According to rev-vdW-DF2, the reaction CH3OH* → CH3O* + H* on Ir(111) precovered with 3.9 CO per nm² (1.03 nm² cell) (remark: this method missed its lab check on clean surfaces' barriers; any barrier to entering the layer is left out) has a transition-state energy referenced to the vapor-phase reactant of 0.14 eV.

At the rev-vdW-DF2 level, the reaction Co(iPr-dad)2* → Co(CH3CH(CH3)NCHCNCH(CH3)CH3)(iPr-dad)* + H* on Co/Si-terminated CoSi(100) precovered with 10.2 H per nm² (1.56 nm² cell, iPr-dad: 1,4-diisopropyl-1,4-diazabutadiene) (remark: this method missed its lab check on clean surfaces' barriers; any barrier to entering the layer is left out) shows a transition-state energy referenced to the vapor-phase reactant of 0.24 eV.

At the optB88-vdW//rev-vdW-DF2 level, the reaction Al(N(CH3)2)3* → Al(N(CH3)2)2* + N(CH3)2* on Al-terminated RuAl(100) precovered with 1.9 (EtCp) per nm² (surface cell area 1.61 nm²) (remark: the same calculation in rev-vdW-DF2 missed its lab check on clean surfaces' barriers; the layer has a lower arrangement that the search missed; the layer rearranges into a higher form than its reference, and a lower one may exist; the search may have missed a lower arrangement of the layer) shows a transition-state energy referenced to the vapor-phase reactant of -1.63 eV and a change in transition-state energy from the clean surface, with both energies relative to the gas of 0.64 eV.

At the optB88-vdW//rev-vdW-DF2 level, the dissociation of adsorbed CH$_{3}$CH(CH$_{3}$)OH to adsorbed CH$_{3}$CH(CH$_{2}$)OH and H on Ru(0001) with 2.5 preadsorbed acetylacetonate ligands per nm² (1.59 nm² cell, acac: acetylacetonate) (remark: the same calculation in rev-vdW-DF2 missed its lab check on clean surfaces' barriers; any barrier to entering the layer is left out) shows a transition-state energy referenced to the vapor-phase reactant of -0.14 eV.